DFT results

Crystal, Space group, Method, Volume [Å³ per atom]
InGa4N3Sb2, No. 160, SevenNet-l3i5 (machine-learned potential), 18